Computed values

formula  space group  theory  result
tetragonal Ga4ZnAu3Ca2  P-4m2  r2SCAN meta-GGA  Ga 4p electron count per atom (filled states) 2.7; barycentre of the filled part of the Ga 4p band referenced to the Fermi energy -3.04 eV
tetragonal Sc2Cs2Sb2S  I4/mmm  r2SCAN+rVV10  bulk modulus 30 GPa
monoclinic C5H6O4Zn  P2/c  r2SCAN+rVV10  E_above_hull 105 meV atom⁻¹; crystal binding energy relative to isolated atoms 4.81 eV/atom; calculated density 2.22 g/cm³
C14H13AgF6N5P  P-1  r2SCAN+rVV10  pressure coefficient of the band gap dE_g/dP -104 meV/GPa; calculated hydrostatic deformation potential of the gap (dE_g/dlnV) 1.60 eV; calculated dE_g^dir/d ln V 1.47 eV; bulk modulus 15.5 GPa